Task: estimate the PBEsol ΔSCF on r2SCAN+rVV10 geometries result for an Al atom (in AlCl2; bonded to 2 Cl, and to 2 O of the surface) of the adsorbed product of the step O-H* + AlCl3 → O-AlCl2* + HCl on hydroxylated hexagonal La2O3(0001) (10.0 OH/nm²) (surface concentration Γ = 0.83 nm⁻²) (remark: its lab check passed, but had no case like this; one of several forms of this termination; the surface is metastable, as it has a lower form; its calibration, in a metal, may not carry over; the product may have lower forms; a little less sure, as it converged slowly).
Answer: EB(Al 2p3/2) (adsorbate-free surface E_vac = 0, calibrated to one experimental line) 77.64 eV